Simulation summary

With r2SCAN, we obtain for tetragonal Au₂PtPd₉ (P4/mmm) a ΔEf of -0.04 eV per atom.